Calculated properties

- TaLiS₂ (P6₃/mmc): r²SCAN density 5.592 g/cm³, mean distance to the nearest neighbour 2.310 Å, lattice constant a 3.373 Å, lattice constant c 15.19 Å, mean distance from the Li site to its 2 nearest neighbours 2.251 Å